Computed values

- ZrCoAl in Pnma, #62: r²SCAN V/N 15.6 Å³/atom
- HfZr2Co2Pd2As4 in Pm, #6: r²SCAN V/N 17.0 Å³/atom
- Mg4Ni5Sn6 in R3m, #160: r²SCAN V/N 18.8 Å³/atom
- La2Ag3Zn in Cm, #8: r²SCAN V/N 23.8 Å³/atom
- Tl2UPuS4 in P2/m, #10: r2SCAN+rVV10 V/N 26.9 Å³/atom
- Ra2PaAs3 in C2/m, #12: r2SCAN+rVV10 V/N 33.6 Å³/atom
- KPbMnBr5 in C2/c, #15: r2SCAN+U+rVV10 V/N 35.6 Å³/atom
- V2NiPd in P4/mmm: r²SCAN V/N 12.9 Å³/atom
- Zr2ZnGa3 in Fmmm, #69: r²SCAN V/N 17.2 Å³/atom
- RbMnICl2 in P21/m, #11: r2SCAN+U+rVV10 V/N 33.9 Å³/atom
- MnZr2Se4 in C2/m, #12: r²SCAN V/N 22.3 Å³/atom
- La5Ge2Bi2 in Cmce, #64: r2SCAN+rVV10 V/N 32.1 Å³/atom